{"formula": "Ni3CoMn4Te4", "sg": "P-43m, No. 215", "xc": "DFT-PBE", "magnetization M [μ_B/atom]": 1.58}
{"formula": "CaZnGa", "sg": "P6_3/mmc, No. 194", "xc": "DFT (r2SCAN)", "magnetization M [μ_B/atom]": 0.00}
{"formula": "AlPO4", "sg": "I-4, No. 82", "xc": "DFT (r2SCAN)", "magnetization M [μ_B/atom]": 0.00}
{"formula": "Mn2BiSb", "sg": "P-6m2, No. 187", "xc": "DFT (r2SCAN)", "magnetization M [μ_B/atom]": 1.93}
{"formula": "Na4CrSe2Br3", "sg": "R-3m, No. 166", "xc": "r2SCAN+rVV10", "remark": "the magnetic order is undecided", "magnetization M [μ_B/atom]": 0.30}
{"formula": "TlY2CuO4", "sg": "R-3m", "xc": "DFT (r2SCAN)", "magnetization M [μ_B/atom]": 0.00}
{"formula": "NiMnN", "sg": "P4/mmm, No. 123", "xc": "r2SCAN+rVV10", "magnetization M [μ_B/atom]": 0.00}
{"formula": "LiZrPtGa", "sg": "F-43m, No. 216", "xc": "DFT (r2SCAN)", "magnetization M [μ_B/atom]": 0.00}
{"formula": "Y6NiI10", "sg": "P-1, No. 2", "xc": "DFT-PBE", "magnetization M [μ_B/atom]": 0.00}
{"formula": "MgAl2H8", "sg": "Cmmm, No. 65", "xc": "DFT (r2SCAN)", "magnetization M [μ_B/atom]": 0.00}
{"formula": "FeWCl6", "sg": "C2/c, No. 15", "xc": "r2SCAN+U+rVV10", "magnetization M [μ_B/atom]": 0.00}
{"formula": "Na2SiN2", "sg": "P4_2/mcm, No. 132", "xc": "hybrid DFT (HSE06)", "magnetization M [μ_B/atom]": 0.00}